HSE06 gives triclinic Rb3Ba5TiNb3O15(O2) in P1 a calculated minimum direct energy gap of 5.37 eV and a calculated band gap with SOC of 5.37 eV. PBEsol gives cubic LiZrIrSi(110) in F-43m a specific surface energy of 1.92 J/m2. r2SCAN predicts that hexagonal RuTa4N3 in P-6m2 has a formation energy from the elements of -0.99 eV/atom. r2SCAN gives Cu4Si in P213 a shear modulus of elasticity of 57 GPa and a Young's modulus of 154 GPa. HSE06 gives rhombohedral Y2MgTe4 in R-3m a calculated minimum direct energy gap of 2.56 eV. r²SCAN+U+rVV10 gives O3-cobalt dioxide a shear modulus of elasticity of 44 GPa and a Young's modulus of 111 GPa. r2SCAN gives tetragonal MgAu3 in I4/mmm a calculated density of 14.76 g cm⁻³, an energy above the lowest-energy combination of other phases of 7 meV atom⁻¹, a cohesion energy of 3.40 eV/atom and a D(EF) of 0.28 per eV per atom. r2SCAN gives tetragonal Fe8Pt in I4/mmm a largest atomic magnetic moment of 3.11 Bohr magnetons, a saturation magnetization of 2.37 T, an absolute spin polarisation at the Fermi level of 54 % and a magnetic energy difference ΔE = E_other − EFM (lowest-energy other order) of 11 meV per magnetic atom. r²SCAN+rVV10 predicts that orthorhombic Cu2NiGe in Pmmn has a formation energy from the elements of -0.08 eV/atom. HSE06 predicts that ZnSc(PO4)F2 in Pna21 has a volume per atom of 11.7 A^3/atom. r2SCAN predicts that tetragonal TiNbIr3 in I4mm has a calculated band gap Eg of 0.00 eV. r2SCAN predicts that double perovskite Ba2FeWO6(111) in Fm-3m has an E_vac − EF of 2.53 eV. r2SCAN predicts that tetragonal ordered ZnSe0.2S0.8 in I-4m2 (remark: no self-trapped carrier was found) has a STH binding energy of 0.00 eV. the study of a defect (r²SCAN+rVV10, against HSE06's band edges) gives interstitial H in PbTiI6 in P-3m1 a defect formation energy at mid-gap under the most favorable growth conditions of 1.90 eV and a defect formation energy of interstitial hydrogen in the +1 charge state for EF at the top of the valence band of 0.66 eV. optB86b-vdW predicts that rhombohedral SrLaO(OH)Se in R-3m has a calculated minimum direct energy gap of 1.95 eV. r²SCAN+rVV10 predicts that Ba2PbMoO6 in P21/c has a formation energy from the elements of -2.50 eV/atom. HSE06 with spin-orbit coupling where it matters, at 300 K predicts that rhombohedral CaMg3Te4 in R-3m has a HSE06 hole DOS mass of 0.57 m_e. HSE06 predicts that monoclinic NaCuHgHfO4 in P2/m has an energy above the lowest-energy combination of other phases of 54 meV atom⁻¹. PBEsol gives the (110) face of monoclinic Na7O2(PO4) in Cc (remark: may be polar) a specific surface energy of 0.50 J/m2. HSE06 predicts that orthorhombic gallium monoxide in Pbca has a calculated minimum direct energy gap of 3.11 eV and a calculated band gap with SOC of 3.11 eV. r2SCAN predicts that SrSi6N8 in Pmn21 has a calculated density of 3.42 g cm⁻³, an energy above the lowest-energy combination of other phases of 121 meV atom⁻¹ and a cohesion energy of 5.72 eV/atom. r2SCAN gives VWHg in Pbcm a magnetic moment of 0.00 μ_B/atom. r2SCAN gives a neutral zinc vacancy in tetragonal ordered BaMg0.5Zn0.5AsF in P-4m2 (Zn-rich chemical potentials) a ΔEf of 2.48 eV. PBEsol gives orthorhombic TiTaB3(151) in Cmcm an E_vac − EF of 4.11 eV. r²SCAN+rVV10 predicts that monoclinic Rb7SrCe3GdS12 in P2 has a volume per atom of 29.4 A^3/atom. r2SCAN gives monoclinic Ba4Sr4Y4Al3SiO17N2F in Cm a formation energy from the elements of -3.17 eV/atom. G0W0 from r²SCAN predicts that hexagonal ordered WSe0.5S1.5 in P-6m2 (start: r²SCAN) has a minimum direct gap from r²SCAN-based G₀W₀ of 1.52 eV and a G₀W₀/r²SCAN gap difference Eg(direct) − Eg(fundamental) of 0.03 eV. r2SCAN gives trigonal Cu21Mn3Si3O12(PO4)5 in P3 a calculated density of 5.00 g cm⁻³, an energy above the lowest-energy combination of other phases of 140 meV atom⁻¹ and a cohesion energy of 4.75 eV/atom. LDA gives hexagonal HgSc2Hf2N3(10-11) in P6_3/mmc a specific surface energy of 1.91 J/m2. the study of doping limits (r²SCAN+rVV10, against HSE06's band edges) predicts that Cu2WTe4 in I-42m has a lowest Fermi level attainable by p-type doping, referenced to the VBM of 0.07 eV and an n-type doping limit (E_CBM − EF) of -0.16 eV. r2SCAN gives monoclinic TbIr2P(001) in P2_1/c an E_vac − EF of 2.58 eV. HSE06 gives Ag16PbBe8Ge7O32 in I-4 a calculated band gap with SOC of 1.70 eV, a calculated density of 6.51 g cm⁻³ and an energy above the lowest-energy combination of other phases of 44 meV atom⁻¹.